Relaxed structures from a DFT study of an ordered monolayer of the phosphonic acid C12H27O3P (R-PO(OH)2 → RPO3H* + ½ H2, R = dodecyl) on bare Nb(110)

They can include metastable forms, forms that only their symmetry keeps from distorting, and reference structures, such as a clean host or a free molecule. Many lattices were held, and may come from another functional. Learned potentials proposed many of the starting structures, and made any amorphous part.

A slab (24 C, 52 H, 20 Nb, 6 O and 2 P atoms), relaxed in rev-vdW-DF2 with the first 10 atoms held:
104
Lattice="2.8527 8.0686 0 -3.8036 2.6895 0 0 0 48" pbc="T T F"
Nb -1.902 1.345 1
Nb -2.853 4.034 1
Nb 0 4.034 1
Nb -0.951 6.724 1
Nb 1.902 6.724 1
Nb 0 0 3.329
Nb -0.951 2.69 3.329
Nb -1.902 5.379 3.329
Nb 0.951 5.379 3.329
Nb 0 8.069 3.329
Nb -0.009 4.031 5.61
Nb -0.956 6.739 5.615
Nb -2.855 4.031 5.657
Nb 1.91 6.741 5.664
Nb 0.95 9.408 5.666
Nb -0.918 2.669 7.842
Nb -0.047 8.108 7.845
Nb 0.835 5.383 7.889
Nb -3.771 2.701 8.036
Nb -1.831 5.389 7.979
O -0.606 9.275 9.82
O -0.426 1.528 9.879
O -1.94 5.337 10.127
O 0.878 5.534 10.071
H 1.623 8.464 10.722
P 0.562 2.288 10.835
H 0.061 4.407 10.835
P 2.007 6.303 10.775
O 1.455 7.672 11.336
O -0.148 3.577 11.394
H -0.896 7.134 11.882
H -2.491 3.07 11.996
C -1.386 8.052 12.249
C -2.963 4.01 12.324
H -0.147 1.059 12.741
H 1.439 5.049 12.659
H -1.184 5.105 12.925
H 0.376 9.134 12.906
C -0.556 8.736 13.335
C -2.102 4.707 13.385
H -1.114 9.596 13.746
H -2.653 5.57 13.801
H 0.291 6.872 14.014
H -1.231 2.854 14.054
C -1.721 3.738 14.504
C -0.211 7.755 14.456
H -1.146 7.374 14.911
H -2.64 3.357 14.992
H 0.128 4.705 15.071
H 1.614 8.73 15.077
C 0.683 8.35 15.542
C -0.794 4.336 15.561
H -1.27 5.226 16.016
H 0.188 9.233 15.989
H 0.05 2.45 16.199
H 1.518 6.463 16.19
C 1.04 7.354 16.643
C -0.419 3.341 16.659
H -1.343 2.972 17.146
H 0.11 6.984 17.118
H 0.038 0.233 17.239
H 1.443 4.279 17.238
C 0.517 3.912 17.723
C 1.962 7.93 17.716
H 0.049 4.801 18.186
H 1.485 8.817 18.174
H -2.45 4.706 18.348
H -1.006 8.727 18.35
C 0.884 2.905 18.812
C 2.325 6.927 18.81
H -0.043 2.534 19.292
H 1.396 6.557 19.288
H -2.477 2.489 19.406
H -1.062 6.532 19.405
C -1.989 6.158 19.884
C -0.553 10.186 19.883
H -0.077 0.315 20.343
H 1.342 4.354 20.35
H -1.145 4.265 20.502
H 0.288 8.295 20.511
C -1.625 5.146 20.969
C -0.194 9.178 20.973
H -2.554 4.766 21.437
H -1.124 8.8 21.439
H -1.203 2.057 21.596
H 0.222 6.087 21.59
C -2.134 1.676 22.06
C -0.709 5.708 22.055
H -2.618 2.555 22.524
H -1.19 6.587 22.523
H 0.131 3.815 22.661
H 1.563 7.855 22.673
C -0.356 4.686 23.135
C 1.071 8.727 23.144
H -1.288 4.301 23.586
H 0.139 8.338 23.592
H 0.059 1.612 23.837
H 1.487 5.64 23.822
C -0.886 1.217 24.248
C 0.546 5.239 24.238
H -1.381 2.043 24.784
H 0.053 6.06 24.784
H 0.809 4.459 24.97
H 2.222 8.51 24.989

A slab (24 C, 52 H, 20 Nb, 6 O and 2 P atoms), relaxed in rev-vdW-DF2 with the first 10 atoms held:
104
Lattice="2.8527 8.0686 0 -3.8036 2.6895 0 0 0 48" pbc="T T F"
Nb -1.902 1.345 1
Nb -2.853 4.034 1
Nb 0 4.034 1
Nb -0.951 6.724 1
Nb 1.902 6.724 1
Nb 0 0 3.329
Nb -0.951 2.69 3.329
Nb -1.902 5.379 3.329
Nb 0.951 5.379 3.329
Nb 0 8.069 3.329
Nb -0.031 4.034 5.639
Nb 1.923 6.717 5.643
Nb -0.944 6.75 5.576
Nb -1.878 1.342 5.696
Nb -2.867 4.022 5.68
Nb -1.894 5.453 7.759
Nb 0.927 5.405 7.929
Nb 0 8.035 7.873
Nb -0.908 2.665 8.018
Nb 2.825 8.022 8.005
O -1.577 4.284 9.655
O -0.288 1.296 9.903
O -0.443 9.142 9.885
O 1.039 5.38 10.145
P -2.769 4.424 10.628
H 0.823 4.014 10.653
H 1.742 8.284 10.805
P -1.618 8.837 10.844
O 0.827 3.152 11.234
O 1.62 7.5 11.437
H -1.935 2.537 11.761
H -0.709 6.957 11.926
C -2.41 3.469 12.111
C -1.19 7.872 12.307
H -3.362 3.191 12.589
H -0.608 4.584 12.62
H 1.641 4.864 12.724
H 0.576 8.937 12.986
C -1.513 4.202 13.121
C -0.344 8.511 13.407
H -2.051 5.08 13.518
H -0.592 2.39 13.849
H -0.9 9.342 13.876
H 0.537 6.624 13.966
C -1.118 3.27 14.267
C 0.045 7.479 14.467
H -2.036 2.875 14.744
H 0.684 4.306 14.872
H -0.867 7.066 14.941
H 1.889 8.437 15.053
C -0.239 3.913 15.339
C 0.976 8.041 15.54
H -0.758 4.79 15.77
H 0.633 2.053 16.014
H 0.497 8.911 16.028
H 1.851 6.148 16.115
C 0.129 2.935 16.456
C 1.378 7.021 16.603
H -0.8 2.547 16.918
H -1.857 6.615 17.089
H 0.469 6.629 17.099
H -3.418 2.595 17.162
C 1.02 3.529 17.547
C 2.326 7.589 17.659
H 0.514 4.401 18.004
H 1.856 8.469 18.139
H -1.921 4.337 18.178
H -0.606 8.391 18.256
C -2.417 5.214 18.639
C -1.08 9.269 18.734
H 0.459 2.134 19.102
H 1.81 6.193 19.227
H -2.074 2.152 19.305
H -0.586 6.182 19.269
C -1.514 5.79 19.73
C -0.14 9.84 19.794
H -2.01 6.665 20.192
H -3.466 2.653 20.266
H -0.654 3.906 20.356
H 0.725 7.953 20.405
C -1.151 4.781 20.818
C 0.241 8.83 20.876
H -2.081 4.389 21.274
H -0.681 8.443 21.351
H -0.765 1.714 21.484
H 0.678 5.742 21.463
C -0.254 5.351 21.916
C -1.691 1.331 21.955
H -2.175 2.209 22.422
H -0.751 6.225 22.379
H 0.596 3.466 22.531
H 2.013 7.513 22.567
C 0.097 4.333 23
C 1.524 8.385 23.039
H -0.836 3.939 23.44
H 0.595 7.996 23.494
H -3.286 3.959 23.719
H -1.872 7.976 23.712
C -0.426 0.878 24.136
C 0.982 4.893 24.113
H 0.481 5.72 24.643
H -0.918 1.706 24.672
H 1.228 4.118 24.857
H 2.684 8.173 24.878

A slab (24 C, 52 H, 20 Nb, 6 O and 2 P atoms), relaxed in rev-vdW-DF2 with the first 10 atoms held:
104
Lattice="2.8527 8.0686 0 -3.8036 2.6895 0 0 0 48" pbc="T T F"
Nb -1.902 1.345 1
Nb -2.853 4.034 1
Nb 0 4.034 1
Nb -0.951 6.724 1
Nb 1.902 6.724 1
Nb 0 0 3.329
Nb -0.951 2.69 3.329
Nb -1.902 5.379 3.329
Nb 0.951 5.379 3.329
Nb 0 8.069 3.329
Nb -0.007 4.051 5.608
Nb -0.954 6.696 5.603
Nb -2.884 4.033 5.659
Nb 1.942 6.719 5.663
Nb 0.953 9.406 5.658
Nb -1.02 2.765 7.828
Nb 0.021 7.931 7.765
Nb 0.944 5.347 7.946
Nb -1.897 5.42 8.008
Nb -3.724 2.721 8.118
O -0.835 1.521 9.624
O 1.226 5.445 10.186
O -2.111 5.607 10.215
O 0.292 7.813 10.211
O -0.369 10.214 10.313
H 0.84 6.964 10.371
P 0.812 9.298 10.554
H -1.079 4.524 10.859
P 1.098 4.125 10.963
O -0.425 3.925 11.362
H -0.374 1.383 12.192
C -1.458 1.203 12.272
H -0.79 6.964 12.339
C -1.862 6.835 12.56
H 1.279 8.238 12.645
H -2.143 3.194 12.778
H -1.976 5.812 12.967
H 1.552 6.192 13.148
C -2.089 2.202 13.25
H -0.272 9.974 13.491
C 1.466 5.177 13.581
H 0.396 5.021 13.806
H -0.203 2.516 14.239
C -1.249 2.289 14.525
H -0.443 7.929 14.622
C -1.513 7.791 14.868
H -1.214 1.294 15.014
H -1.718 4.332 15.066
H -1.592 6.769 15.289
C -1.717 3.33 15.541
H 1.914 7.138 15.489
H -2.765 3.131 15.833
C 1.882 6.121 15.929
H 0.827 5.953 16.223
H 0.22 3.536 16.48
C -0.829 3.352 16.785
H 0.024 8.937 16.863
H -0.831 2.343 17.246
C -1.027 8.77 17.167
H -1.222 5.394 17.395
H -1.053 7.752 17.605
C -1.233 4.38 17.841
H 2.399 8.117 17.794
H -2.279 4.2 18.155
C 2.389 7.1 18.237
H 1.344 6.923 18.557
H 0.727 4.528 18.743
H -2.304 1.874 19.136
C -0.318 4.351 19.065
H -0.326 3.33 19.499
C -0.496 9.761 19.457
H -0.677 6.382 19.728
H -0.5 8.742 19.894
H 0.082 1.035 20.102
C -0.689 5.358 20.153
C -3.734 2.704 20.535
H -1.732 5.182 20.48
H 1.875 7.904 20.849
H 1.286 5.477 21.03
H -1.775 2.841 21.449
C 0.244 5.299 21.362
C -2.822 2.66 21.76
H 0.235 4.272 21.778
H -0.1 7.321 22.059
H 0.018 9.705 22.184
H 0.634 1.998 22.435
C -0.111 6.291 22.469
C -3.214 3.659 22.848
H -1.151 6.114 22.805
H -0.467 0.807 23.133
H 1.869 6.4 23.326
C 0.834 6.214 23.669
H -1.278 3.736 23.805
C -2.333 3.575 24.094
H 0.83 5.181 24.066
H 0.483 8.233 24.421
H -2.382 2.548 24.501
H -2.68 5.609 24.808
C 0.478 7.192 24.788
C -2.73 4.572 25.182
H -0.528 6.989 25.19
H 0.04 1.706 25.523
H 1.193 7.129 25.624
H -2.069 4.501 26.06

A slab (24 C, 52 H, 20 Nb, 6 O and 2 P atoms), relaxed in rev-vdW-DF2 with the first 10 atoms held:
104
Lattice="2.8527 8.0686 0 -3.8036 2.6895 0 0 0 48" pbc="T T F"
Nb -1.902 1.345 1
Nb -2.853 4.034 1
Nb 0 4.034 1
Nb -0.951 6.724 1
Nb 1.902 6.724 1
Nb 0 0 3.329
Nb -0.951 2.69 3.329
Nb -1.902 5.379 3.329
Nb 0.951 5.379 3.329
Nb 0 8.069 3.329
Nb -2.82 4.032 5.644
Nb 0.022 4.039 5.648
Nb 1.888 6.739 5.64
Nb 0.93 9.382 5.602
Nb -0.969 6.735 5.673
Nb -0.951 2.606 7.724
Nb 0.974 5.451 7.889
Nb -1.866 5.431 7.995
Nb 2.781 8.073 7.988
Nb 0.033 8.099 8.074
O -1.249 3.88 9.538
O 1.247 4.101 9.783
O -3.524 2.722 10.178
O -0.158 8.302 10.3
P -0.064 3.744 10.53
H 0.167 1.447 10.661
H 0.879 7.276 10.93
P -0.768 9.514 11.032
O 0.02 2.322 11.19
O 1.517 6.647 11.42
H -0.577 5.77 11.676
C -0.483 4.718 11.981
H -1.504 4.381 12.236
H -1.724 1.748 12.415
C 0.064 9.626 12.629
H 1.505 4.689 12.857
H 0.008 8.604 13.053
H -3.345 3.587 13.197
C 0.46 4.536 13.174
H 0.392 3.495 13.54
C -3.338 2.573 13.639
H 0.15 6.539 13.901
H 2.268 7.712 13.879
C 0.123 5.507 14.303
H -0.919 5.339 14.641
H -1.438 2.778 14.652
C -2.494 2.577 14.918
H -1.693 8.272 15.156
H 0.351 9.629 15.361
H -2.955 4.604 15.529
C 1.07 5.41 15.497
H 1.055 4.379 15.903
C -2.944 3.589 15.973
H 0.722 7.429 16.183
H -0.185 0.69 16.273
C 0.722 6.403 16.604
H -0.996 3.773 16.893
H -0.316 6.223 16.945
C -2.04 3.582 17.208
H -1.098 9.221 17.466
H -2.036 2.565 17.65
H -2.437 5.613 17.85
C 1.666 6.351 17.803
H 1.663 5.329 18.23
C -2.434 4.594 18.285
H 1.299 8.378 18.46
H 0.33 1.714 18.613
C 1.298 7.357 18.892
H -0.461 4.749 19.163
H 0.258 7.174 19.224
C -1.5 4.562 19.497
H -0.533 10.194 19.775
H -1.495 3.54 19.926
C 2.229 7.321 20.103
H -1.865 6.588 20.173
H 2.227 6.302 20.537
C -1.867 5.563 20.593
H -0.998 1.283 20.75
H 0.898 2.69 20.93
C 1.847 8.331 21.184
H 0.115 5.691 21.455
H 0.801 8.15 21.501
C -0.923 5.504 21.795
H -2.848 3.084 22.094
H -0.921 4.475 22.206
C -0.093 0.225 22.408
H -1.276 7.52 22.507
H -1.063 9.965 22.846
C -1.278 6.487 22.91
H -0.419 2.261 23.045
H -2.314 6.302 23.252
C -0.476 1.244 23.48
H -1.535 1.097 23.76
H 0.703 6.618 23.766
C -0.328 6.41 24.106
H -2.337 3.987 24.476
H -0.313 5.372 24.489
C 0.401 1.167 24.729
H -0.711 8.412 24.887
H -3.506 2.877 25.225
C -0.705 7.366 25.237
H 0.132 1.942 25.464
H -1.713 7.144 25.625
H 0.002 7.3 26.079

A slab (12 C, 26 H, 12 Nb, 3 O and 1 P atoms), relaxed in rev-vdW-DF2 with the first 6 atoms held:
54
Lattice="0.9509 5.3791 0 -3.8036 2.6895 0 0 0 48" pbc="T T F"
Nb -1.902 1.345 1
Nb -2.853 4.034 1
Nb 0 4.034 1
Nb 0 0 3.329
Nb -0.951 2.689 3.329
Nb -1.902 5.379 3.329
Nb -2.859 4.032 5.661
Nb -0.001 4.044 5.672
Nb -0.952 6.722 5.658
Nb -0.954 2.699 7.81
Nb -1.91 5.389 7.974
Nb 0.929 5.341 8.101
O -1.917 5.1 10.196
O 0.664 5.202 10.247
O -0.629 2.947 10.419
H 0.311 2.558 10.458
P -0.61 4.528 10.756
H -1.951 2.86 12.635
C -0.651 4.591 12.559
H 0.306 4.153 12.901
H -0.641 5.653 12.867
H -2.776 4.38 12.979
C -1.837 3.824 13.164
C -1.66 3.564 14.661
H -1.935 7.164 14.676
H -0.693 3.046 14.82
H 0.056 0.559 15.166
H -1.579 4.524 15.207
C -2.78 2.717 15.266
C -2.542 2.352 16.731
H -2.831 5.957 16.711
H -1.574 1.818 16.818
H -2.428 3.276 17.331
H 0.141 4.718 17.28
C -2.698 6.864 17.333
H 0.12 1.995 18.759
H -1.463 5.897 18.822
C -2.424 6.448 18.777
C 0.274 2.896 19.387
H -0.685 3.451 19.354
H -2.278 7.353 19.4
H -0.698 0.706 20.823
C -3.238 5.156 20.824
H -2.281 4.597 20.852
C -0.538 1.61 21.445
H -1.496 2.166 21.416
H -3.076 6.056 21.449
C -0.242 1.185 22.885
H -3.088 3.321 22.91
H -0.564 4.79 22.902
H -0.086 2.088 23.505
C -0.4 5.706 23.495
H -1.357 6.254 23.522
H -0.158 5.401 24.525

A slab (12 C, 26 H, 12 Nb, 3 O and 1 P atoms), relaxed in rev-vdW-DF2 with the first 6 atoms held:
54
Lattice="0.9509 5.3791 0 -3.8036 2.6895 0 0 0 48" pbc="T T F"
Nb -1.902 1.345 1
Nb -2.853 4.034 1
Nb 0 4.034 1
Nb 0 0 3.329
Nb -0.951 2.689 3.329
Nb -1.902 5.379 3.329
Nb -2.841 4.047 5.669
Nb -0.013 4.027 5.666
Nb -0.954 6.722 5.662
Nb 0.947 5.379 7.715
Nb -0.937 2.71 8.099
Nb -1.909 5.381 8.085
O -1.129 2.821 10.197
O -1.71 5.342 10.257
P -1.108 4.126 11.003
H -2.736 6.519 10.987
O 0.394 4.429 11.443
H -3.106 3.785 12.152
C -2.068 3.921 12.506
H -1.552 1.832 12.758
H -2.035 4.873 13.067
C -1.651 2.737 13.386
H -0.653 2.927 13.824
H -2.697 7.625 14.023
C -2.674 2.479 14.494
H -1.117 5.808 14.867
H -2.829 3.409 15.076
C -1.332 6.728 15.446
H -1.335 1.605 15.959
H 0.447 3.484 15.967
C -2.412 6.431 16.487
H -1.839 4.381 16.894
H -2.63 7.355 17.059
C -2.048 5.31 17.46
H -0.282 2.107 17.982
H -1.101 5.564 17.977
C -3.136 5.042 18.499
H -2.6 2.985 18.922
H 0.465 3.284 19.064
C -2.792 3.922 19.481
H -1.028 0.735 20
H -1.841 4.164 19.995
C -0.083 0.991 20.52
H -2.375 7.019 20.986
H -0.289 1.935 21.061
C -3.553 2.58 21.528
H -0.846 4.759 21.988
H -2.624 2.845 22.071
C 0.08 5.015 22.536
H -3.195 5.644 23.024
H -0.142 5.954 23.077
C 0.406 3.909 23.538
H -2.503 6.85 24.13
H -0.425 3.741 24.242

A slab (12 C, 26 H, 12 Nb, 3 O and 1 P atoms), relaxed in rev-vdW-DF2 with the first 6 atoms held:
54
Lattice="0.9509 5.3791 0 -3.8036 2.6895 0 0 0 48" pbc="T T F"
Nb -1.902 1.345 1
Nb -2.853 4.034 1
Nb 0 4.034 1
Nb 0 0 3.329
Nb -0.951 2.689 3.329
Nb -1.902 5.379 3.329
Nb -2.88 4.014 5.665
Nb 0.032 4.068 5.652
Nb -0.953 6.725 5.697
Nb -0.946 2.78 7.838
Nb -1.889 5.328 7.911
Nb 0.937 5.367 8.094
O -0.609 1.497 9.726
O -2.202 6.594 9.829
H -2.087 3.685 10.438
P -1.871 1.579 10.62
O -2.01 3.05 11.226
H -0.441 4.914 11.658
C -0.698 5.912 12.056
H -2.805 5.549 12.415
H -0.747 0.904 12.577
C -1.907 5.831 12.996
H -2.112 6.828 13.431
H -1.484 3.823 13.649
C -1.677 4.809 14.11
H 0.022 1.807 14.522
H -0.758 5.075 14.67
C -2.848 4.696 15.086
H -2.519 2.626 15.619
H -3.008 5.67 15.591
C -2.648 3.601 16.132
H 0.006 6.028 16.596
H -1.699 3.78 16.675
C 0.009 0.808 17.138
H -2.554 6.79 17.639
H -0.105 1.777 17.663
C -2.655 7.761 18.165
H -0.952 4.847 18.647
H -2.647 2.533 18.7
C 0.01 4.983 19.181
H 0.248 2.888 19.664
H -0.079 5.95 19.713
C 0.187 3.857 20.199
H -1.91 3.705 20.718
H -2.643 6.664 20.714
C -0.934 3.789 21.236
H -0.73 1.68 21.65
H -0.974 4.744 21.798
C -0.782 2.628 22.219
H -2.894 2.455 22.741
H 0.187 2.717 22.742
C -1.916 2.55 23.241
H -1.796 1.687 23.914
H -1.951 3.459 23.863

A slab (24 C, 52 H, 28 Nb, 6 O and 2 P atoms), relaxed in rev-vdW-DF2 with the first 14 atoms held:
112
Lattice="4.7545 10.7582 0 -3.8036 2.6895 0 0 0 48" pbc="T T F"
Nb -1.902 1.345 1
Nb -2.853 4.034 1
Nb 0 4.034 1
Nb -0.951 6.724 1
Nb 1.902 6.724 1
Nb 0.951 9.413 1
Nb 3.804 9.413 1
Nb 0 0 3.329
Nb -0.951 2.689 3.329
Nb -1.902 5.379 3.329
Nb 0.951 5.379 3.329
Nb 0 8.069 3.329
Nb 2.853 8.069 3.329
Nb 1.902 10.758 3.329
Nb -2.853 4.039 5.589
Nb -0.007 4.066 5.636
Nb 1.866 6.703 5.658
Nb -0.985 6.76 5.689
Nb 0.97 9.388 5.688
Nb 3.835 9.389 5.69
Nb 2.857 12.076 5.663
Nb -0.877 2.686 7.765
Nb -1.97 5.43 7.796
Nb 2.813 7.962 7.806
Nb -3.71 2.717 7.898
Nb 1.964 10.743 8.015
Nb 0.872 5.406 8.144
Nb -0.139 8.109 8.118
O 2.562 9.258 9.665
O 1.308 12.14 9.712
O 0.555 5.537 10.305
O 0.036 8.063 10.318
P 3.827 9.242 10.558
H 0.14 9.707 10.858
H 1.6 4.331 11.036
P -0.025 6.73 11.098
H 3.443 11.443 11.191
O 0.114 10.579 11.373
O -1.531 6.464 11.537
C 3.717 10.546 11.78
H -2.702 2.822 11.857
H 1.978 6.776 12.294
H 2.863 10.323 12.445
C -3.548 2.733 12.564
C 0.926 6.813 12.625
H -0.004 2.179 12.697
H 0.622 8.948 12.868
H 0.733 5.876 13.178
H 1.425 12.631 13.225
C 0.155 1.328 13.388
C 0.706 8.051 13.502
H -1.516 4.309 13.593
H 2.815 8.259 13.908
H -0.739 1.283 14.04
H -0.25 7.967 14.05
C -2.412 4.288 14.242
H 1.209 3.746 14.294
C 1.866 8.278 14.478
H 1.626 10.427 14.5
H -2.263 3.449 14.952
C -2.514 5.6 15.018
H 1.929 7.44 15.198
C 1.759 9.604 15.232
H -0.393 5.859 15.389
H 3.89 9.893 15.477
H 0.347 2.92 15.601
H 0.844 9.61 15.855
H 2.24 5.32 16.013
C -1.341 5.858 15.962
C 2.977 9.904 16.106
H 2.756 12.058 16.109
H -1.256 5.019 16.681
C -1.475 7.171 16.734
H 3.111 9.087 16.843
C 2.884 11.239 16.845
H 0.262 0.765 17.1
H 0.638 7.447 17.122
H 1.379 4.476 17.303
H 1.969 11.25 17.468
C -0.654 0.774 17.723
H -0.828 2.931 17.748
C -0.314 7.45 17.687
H -0.544 9.6 17.703
H -0.231 6.62 18.417
C -0.454 8.775 18.438
C -0.745 2.101 18.477
H 4.227 10.707 18.453
H -2.421 5.016 18.81
H 1.662 9.026 18.814
H 2.401 6.088 19.007
H -1.68 2.124 19.07
H 0.516 11.218 19.32
C 0.447 2.353 19.401
H 0.284 4.511 19.437
C 0.712 9.068 19.382
H 0.526 1.519 20.127
H 0.779 8.266 20.143
C 0.604 10.422 20.085
C 0.364 3.677 20.162
H 2.74 10.701 20.439
H -1.314 6.584 20.489
H -0.335 10.459 20.667
H -0.57 3.702 20.755
C 1.791 10.72 21.001
C 1.559 3.925 21.085
H 1.412 6.102 21.137
H 1.7 11.71 21.475
C 1.474 5.252 21.838
H -2.167 5.782 21.808
H 1.868 9.969 21.805
H 0.578 5.29 22.48
H 2.355 5.412 22.48

A slab (24 C, 52 H, 28 Nb, 6 O and 2 P atoms), relaxed in rev-vdW-DF2 with the first 14 atoms held:
112
Lattice="-9.509 2.6895 0 -0.9509 -5.3791 0 0 0 48" pbc="T T F"
Nb -2.853 -4.034 1
Nb -9.509 -1.345 1
Nb -6.656 -1.345 1
Nb -3.804 -1.345 1
Nb -0.951 -1.345 1
Nb -7.607 1.345 1
Nb -4.754 1.345 1
Nb -7.607 -2.69 3.329
Nb -4.755 -2.69 3.329
Nb -1.902 -2.69 3.329
Nb -8.558 0 3.329
Nb -5.705 0 3.329
Nb -2.853 0 3.329
Nb 0 0 3.329
Nb -9.521 -1.372 5.634
Nb -3.817 -1.352 5.644
Nb -6.654 -1.347 5.614
Nb -0.95 -1.325 5.636
Nb -2.868 -4.028 5.705
Nb -7.592 1.33 5.668
Nb -4.756 1.334 5.706
Nb -1.856 -2.703 7.914
Nb -7.653 -2.61 7.932
Nb -2.842 -0.137 7.944
Nb -8.583 -0.003 7.863
Nb -4.85 -2.58 8.019
Nb -5.692 -0.123 7.987
Nb -9.507 2.676 7.964
O -2.331 -4.268 9.489
O -7.907 1.6 9.501
O -4.343 -2.836 10.197
H -8.529 -0.877 10.282
O -5.867 0.301 10.262
P -3.451 -4.007 10.551
O -3.305 -0.014 10.554
H -4.319 0.081 10.586
P -7.246 0.813 10.689
O -8.256 -0.341 11.124
H -6.453 -2.263 11.51
H -1.249 -2.334 11.713
H -8.895 -2.785 12.09
H -1.987 -4.75 12.219
C -2.691 -3.898 12.17
C -7.14 1.839 12.17
C -6.738 -2.854 12.396
H -5.955 -3.626 12.513
C -1.984 -2.581 12.501
H -2.723 -1.761 12.512
H -3.485 -4.108 12.911
H -5.219 -0.596 13.018
H -7.392 1.185 13.024
H -7.604 -1.237 13.529
C -6.777 -1.965 13.64
H -9.53 1.729 13.629
H -9.985 -0.766 13.775
C -1.283 -2.702 13.856
C -5.474 -1.21 13.904
H -4.641 -1.933 14.017
C -0.702 -1.395 14.383
H -7.026 -2.581 14.527
H -1.515 -0.655 14.518
H -1.997 -3.105 14.602
H -3.992 1.067 14.598
H -6.379 0.4 15.034
C -5.551 -0.327 15.151
H -9.161 -2.506 15.521
C -4.261 0.43 15.464
H -3.431 -0.294 15.579
H -8.644 0.382 15.563
C -9.463 1.115 15.703
H -5.826 -0.953 16.024
H -3.751 -2.672 16.162
C -8.892 2.416 16.265
H -1.155 -4.922 16.404
H -0.634 -2.028 16.449
H -6.131 -3.357 16.609
C -5.299 -4.079 16.719
C -4.007 -3.319 17.024
H -3.172 -4.041 17.119
H -7.832 -1.406 17.42
H -7.334 1.494 17.45
H -4.613 0.664 17.587
C -8.152 2.227 17.587
H -2.529 -1.065 17.733
C -8.532 -1.853 18.155
H -4.919 -1.744 18.194
C -4.084 -2.466 18.29
H -9.349 -1.114 18.274
H -8.838 1.773 18.327
C -2.793 -1.707 18.597
H -1.958 -2.429 18.704
H -4.341 -3.111 19.152
H -2.234 -4.836 19.326
H -6.563 -0.277 19.325
H -6.999 -2.774 19.371
C -7.816 -2.037 19.492
H -3.711 -0.123 19.741
C -2.882 -0.846 19.857
C -7.249 -0.738 20.065
H -8.518 -2.482 20.224
C -1.586 -0.099 20.17
H -8.07 -0.008 20.203
H -0.759 -0.804 20.362
H -3.158 -1.487 20.716
H -2.643 -4.837 21.06
H -5.681 -1.645 21.241
H -5.27 0.867 21.251
C -6.508 -0.927 21.389
C -5.962 0.382 21.96
H -7.19 -1.396 22.122
H -6.777 1.096 22.162
H -5.417 0.219 22.902

A slab (24 C, 52 H, 28 Nb, 6 O and 2 P atoms), relaxed in rev-vdW-DF2 with the first 14 atoms held:
112
Lattice="-9.509 2.6895 0 -0.9509 -5.3791 0 0 0 48" pbc="T T F"
Nb -2.853 -4.034 1
Nb -9.509 -1.345 1
Nb -6.656 -1.345 1
Nb -3.804 -1.345 1
Nb -0.951 -1.345 1
Nb -7.607 1.345 1
Nb -4.754 1.345 1
Nb -7.607 -2.69 3.329
Nb -4.755 -2.69 3.329
Nb -1.902 -2.69 3.329
Nb -8.558 0 3.329
Nb -5.705 0 3.329
Nb -2.853 0 3.329
Nb 0 0 3.329
Nb -9.499 -1.358 5.643
Nb -6.638 -1.385 5.649
Nb -0.951 -1.311 5.621
Nb -7.557 1.337 5.648
Nb -2.888 -4.009 5.703
Nb -3.846 -1.341 5.652
Nb -4.774 1.325 5.72
Nb -8.531 0.001 7.719
Nb -10.43 -2.697 7.874
Nb -1.863 -2.643 7.882
Nb -4.824 -2.603 8.023
Nb -2.876 -0.141 7.952
Nb -5.764 -0.103 8.076
Nb -7.666 -2.681 8.157
O -2.215 -4.267 9.387
O -4.223 -2.898 10.197
O -7.856 -2.993 10.255
H -8.204 -0.37 10.442
O -5.612 0.171 10.363
P -3.299 -4.061 10.502
O -3.127 -0.075 10.478
H -4.17 0.007 10.559
P -6.679 1.08 11.021
O -8.009 0.217 11.234
H -1.097 -2.337 11.554
H -1.676 -4.796 11.999
C -2.426 -3.984 12.065
H -5.932 -2.234 12.054
C -1.753 -2.648 12.388
H -2.523 -1.865 12.489
C -6.314 1.559 12.722
H -5.12 -3.587 12.844
H -3.129 -4.273 12.866
C -6.017 -2.946 12.894
H -8.163 -3.248 13.024
H -6.281 0.658 13.357
H -9.238 1.675 13.394
H -9.619 -0.805 13.502
H -4.489 -0.781 13.6
C -0.937 -2.778 13.674
C -6.021 -2.183 14.22
H -6.874 -1.474 14.218
C -0.363 -1.46 14.183
H -1.186 -0.741 14.357
H -1.571 -3.225 14.467
C -4.721 -1.418 14.478
H -3.882 -2.136 14.557
H -6.209 -2.879 15.06
H -3.223 0.835 15.133
H -8.809 -2.529 15.275
H -8.23 0.354 15.287
C -9.064 1.06 15.469
C -4.77 -0.554 15.74
H -5.609 0.166 15.658
C -3.474 0.209 16.014
C -8.51 2.369 16.029
H -2.64 -0.512 16.122
H -10.295 -2.301 16.196
H -9.701 0.576 16.236
H -5.009 -1.193 16.612
H -2.9 -2.932 16.675
H -5.307 -3.549 17.147
H -7.431 -1.436 17.149
H -6.906 1.466 17.17
C -4.488 -4.285 17.26
C -7.732 2.186 17.332
C -3.179 -3.55 17.552
H -2.364 -4.291 17.67
C -8.117 -1.888 17.892
H -8.939 -1.157 18.021
H -3.81 0.472 18.135
H -8.392 1.716 18.087
H -1.648 -1.312 18.215
H -4.052 -1.924 18.683
C -3.237 -2.665 18.797
H -6.088 -0.342 19.034
H -6.579 -2.816 19.102
C -1.926 -1.935 19.09
H -1.111 -2.676 19.204
C -7.385 -2.067 19.223
H -3.512 -3.284 19.673
H -1.317 -5.083 19.772
C -6.794 -0.77 19.774
H -7.6 -0.017 19.885
H -8.083 -2.495 19.968
H -2.796 -0.313 20.222
C -1.984 -1.055 20.339
C -0.667 -0.334 20.626
H -9.361 1.633 20.806
H -4.801 0.817 20.94
H -5.269 -1.689 21.001
C -6.079 -0.944 21.115
H -2.267 -1.677 21.209
H -1.691 -5.064 21.513
C -5.506 0.364 21.658
H -6.785 -1.375 21.849
H -6.304 1.103 21.838
H -4.967 0.213 22.607
